Simulation summary

Pd₅CuAl₄ (space group P4/mmm)
functional: r²SCAN
wavelength of the dip in R(λ): 410 nm
minimum reflectance of the dip: 30 %

Ti₂Se₃S (space group Pm)
functional: r2SCAN+rVV10
wavelength of the dip in R(λ): 480 nm
minimum reflectance of the dip: 25 %

Sr2CuZn6Al (space group R-3m)
functional: r²SCAN
wavelength of the dip in R(λ): 390 nm
minimum reflectance of the dip: 57 %

BaPd₂P₄ (space group I4/mmm)
functional: r²SCAN
wavelength of the dip in R(λ): 440 nm
minimum reflectance of the dip: 27 %

ZnSi₂P₃ (space group Imm2)
functional: r²SCAN
wavelength of the dip in R(λ): 600 nm
minimum reflectance of the dip: 28 %

Ti₂MoFe (space group P4/mmm)
functional: r²SCAN
wavelength of the dip in R(λ): 480 nm
minimum reflectance of the dip: 53 %

KLiLaTe4 (space group P4/nmm)
functional: r2SCAN+rVV10
wavelength of the dip in R(λ): 540 nm
minimum reflectance of the dip: 17 %

Ca3Ga2Al9 (space group Immm)
functional: r²SCAN
wavelength of the dip in R(λ): 660 nm
minimum reflectance of the dip: 63 %

BaCu₅P₃ (space group Cmcm)
functional: r²SCAN
wavelength of the dip in R(λ): 720 nm
minimum reflectance of the dip: 31 %

LiPaPt₆ (space group P4/mmm)
functional: r²SCAN
wavelength of the dip in R(λ): 620 nm
minimum reflectance of the dip: 51 %

LaCu₄Zn (space group F4̄3m)
functional: r²SCAN
wavelength of the dip in R(λ): 430 nm
minimum reflectance of the dip: 53 %

MgRh2Sb (space group P4/mmm)
functional: r²SCAN
wavelength of the dip in R(λ): 540 nm
minimum reflectance of the dip: 49 %

CrMnNiGa (space group F4̄3m)
functional: r²SCAN
wavelength of the dip in R(λ): 430 nm
minimum reflectance of the dip: 36 %

Sc₂MoC₂ (space group C2/c)
functional: r²SCAN
wavelength of the dip in R(λ): 560 nm
minimum reflectance of the dip: 33 %

BaAgSe₂ (space group P4/nmm)
functional: r2SCAN+rVV10
wavelength of the dip in R(λ): 570 nm
minimum reflectance of the dip: 11 %

Tl₅TaSe₆ (space group C2/m)
functional: r2SCAN+rVV10
wavelength of the dip in R(λ): 430 nm
minimum reflectance of the dip: 34 %